Computed values

Crystal; System; Method; Remark; Result
hydroxylated α-Al2O3(0001) surface (15.3 bridging OH nm⁻²); reaction O-H* + AlCl3 → O-AlCl2* + HCl (first ligand exchange), 1.37 nm² slab cell; rev-vdW-DF2//r2SCAN+rVV10; r2SCAN+rVV10 missed its lab check on barriers; "activation barrier from the adsorbed state 1.04 eV; ΔE‡ measured from the infinitely separated reactants -1.67 eV; reverse barrier height with respect to the products in their adsorbed state 0.36 eV; overall activation energy, largest rise from any state to a later one, with desorption included 1.23 eV"
amorphous InGaZnO4 with 6.9 OH/nm²; "reaction O-Ti(NMe2)3* + H2O → O-Ti(NMe2)2(OH)* + HNMe2 (co-reactant's ligand exchange; following O-H* + Ti(NMe2)4 → O-Ti(NMe2)3* + HNMe2; the grafted Ti is bonded to two O of the surface), 1.16 nm² slab cell"; rev-vdW-DF2//r2SCAN+rVV10; "r2SCAN+rVV10 missed its lab check on barriers; a higher saddle may lie on the way; one patch of a glass that a learned potential made"; "activation barrier from the adsorbed state 0.75 eV; ΔE‡ measured from the infinitely separated reactants -0.17 eV; reverse barrier from an intermediate 0.64 eV; overall activation energy, largest rise from any state to a later one, with desorption included 0.87 eV"
H-terminated Si0.5Ge0.5(100)-(2×1) surface with one H per dimer atom; etch step (*Ge)2(*SiH)GeH + HCl(g) → (*Ge)2GeHCl + *SiH2 (HCl breaking the Ge-Si dimer bond), lateral cell area of 1.22 nm²; r2SCAN+rVV10; "this method missed its lab check on barriers; one random arrangement of the alloy"; "intrinsic activation energy (relative to the adsorbed reactant) 1.29 eV; relative energy of the transition state, with the separated reactants as zero 1.14 eV; E_b,rev 1.85 eV; largest cumulative energy rise between any state and a later one on the reaction pathway 1.29 eV"
amorphous SiO2 with 4.1 OH per nm²; "reaction C2H5O* + H* → EtOH at a full inhibitor layer of ethanol (bound by EtOH + OH* → C2H5O* + H2O; 3.4 per nm²), 1.45 nm² cell"; rev-vdW-DF2//r2SCAN+rVV10; "r2SCAN+rVV10 missed its lab check on layers' densities and losses; a lower path may exist; one patch of a glass that a learned potential made; the products lie above the transition state; the slab has a lower form"; energy barrier 1.51 eV
amorphous Si3N4 with surface densities of 4.3 NH2 and 4.3 NH per nm²; reaction N-H* + Hf(NEtMe)4 → N-Hf(NEtMe)3* + HNEtMe (Hf(NEtMe)4 = tetrakis(ethylmethylamido)hafnium), lateral cell area: 2.33 nm²; rev-vdW-DF2//r2SCAN+rVV10; "r2SCAN+rVV10 missed its lab check on barriers; its edge-sharing tetrahedra may be unusually reactive; one patch of a glass that a learned potential made; the slab has a lower form"; "E_a from the adsorbed state 0.40 eV; transition-state level, with the zero of energy at the separated reactants -0.58 eV"
bare Mo(110) surface; "reaction Ru(dmbd)(CO)3 → Ru(dmbd)(CO)2* + CO* (dissociative adsorption; dmbd = 2,3-dimethylbutadiene), 1.12 nm² slab cell"; r2SCAN+rVV10; this method missed its lab check on barriers; "activation barrier from the adsorbed state 0.38 eV; ΔE‡ measured from the infinitely separated reactants -5.22 eV; energy barrier of the reverse step 0.36 eV"
bare TiN(100) surface; "reaction MoF6 → MoF6* (between the inhibitors) at a full inhibitor layer of butanal (bound by butanal → C4H7O* + ½ H2; 5.6 per nm²), lateral cell area: 1.78 nm²"; r2SCAN+rVV10; "not checked against measurements; the adsorbed precursor is ionized, so this holds only at about one per cell; the top may be a constrained point on the way into the layer"; E_a from the adsorbed state 0.63 eV
otherwise H-covered Si(001)-2×1; reaction Ge2H6(g) → Ge2H5* + H* (dissociative adsorption) at neighbouring atoms of two dimers in one row (bare Si and bare Si), 2.36 nm² cell; rev-vdW-DF2//r2SCAN+rVV10; "r2SCAN+rVV10 missed its lab check on barriers; the saddle may be that of another motion"; "activation barrier from the adsorbed state -0.12 eV; ΔE‡ measured from the infinitely separated reactants -0.57 eV; energy barrier of the reverse step 2.15 eV; max(E_j − E_i) over all states i and later states j of the reaction path 0.00 eV"